DFT results

According to r2SCAN, the neutral point defect Vac$_{\mathrm{Ge}}$ in Ba$_{4}$GeP (Fddd, orthorhombic) (24-atom cell, from the pure elements) (remark: doubtful: it includes the strain energy of another functional's geometry) has a defect formation energy of 2.42 eV.
According to r²SCAN+D3(BJ)-ATM, the neutral point defect Vac$_{\mathrm{F}}$ in CsAgZrF$_{6}$ (P312, trigonal) (54-atom cell, from the pure elements) has a defect formation energy of 5.47 eV.
At the PET-MAD-S 1.6 (machine-learned potential) level, the neutral point defect Pt$_{\mathrm{Ag}}$ in ZrPt$_{6}$Ag (P4/mmm, tetragonal) (32-atom cell, from the pure elements) shows a defect formation energy of 0.21 eV.
At the rev-vdW-DF2 level, the neutral point defect Ca$_{\mathrm{i}}$ in Ca$_{6}$Mg$_{2}$N (Fm$\bar{3}$m, cubic) (36-atom cell, from the pure elements) (remark: doubtful: it includes the strain energy of another functional's geometry) shows a defect formation energy of 2.23 eV.
According to r2SCAN, the neutral point defect Vac$_{\mathrm{Si}}$ (3-fold site) in Zr$_{2}$Ru$_{12}$Si$_{7}$ (P$\bar{6}$, hexagonal) (42-atom cell, from the pure elements) has a defect formation energy of 2.36 eV.
At the MACE-MPA-0 (machine-learned potential) level, the neutral point defect Vac$_{\mathrm{Mo}}$ (next to 2 Al, 4 Mo and 2 Ti) in TiMo$_{6}$Al (C2/m, monoclinic) (24-atom cell, from the pure elements) shows a defect formation energy of 2.66 eV.
At the PBEsol level, a neutral In-on-P antisite (site 2 of 3) in In2PSb (P3m1) (36-atom cell, from the pure elements) shows a defect formation energy of 1.73 eV.
At the AM05 level, the neutral point defect Vac$_{\mathrm{As}}$ (site 1 of 2) in ordered In$_{0.5}$Ga$_{0.5}$P$_{0.25}$As$_{0.75}$ (C2, monoclinic) (32-atom cell, from the pure elements) (remark: doubtful: it includes the strain energy of another functional's geometry) shows a defect formation energy of 2.57 eV.
At the HSE06 level, the neutral point defect Hf$_{\mathrm{Zr}}$ (next to 4 C and 2 N) in HfZrCN (I$\bar{4}$m2, tetragonal) (32-atom cell, from the pure elements) (remark: doubtful: it includes the strain energy of another functional's geometry) shows a defect formation energy of -0.03 eV.
At the rev-vdW-DF2 level, the neutral point defect Ru$_{\mathrm{Rh}}$ (site 1 of 2) in RuRh$_{3}$Al$_{4}$ (Pmmm, orthorhombic) (32-atom cell, from the pure elements) (remark: doubtful: it includes the strain energy of another functional's geometry) shows a defect formation energy of 0.47 eV.
According to PBEsol, a neutral As vacancy (site 2 of 2) in CdAs2 (Pna21) (24-atom cell, Cd-rich) has a defect formation energy of 1.87 eV.
According to rVV10, a neutral W-on-Se antisite (site 1 of 4) in TaW3Se8 (Imm2) (24-atom cell, from the pure elements) has a defect formation energy of 4.42 eV.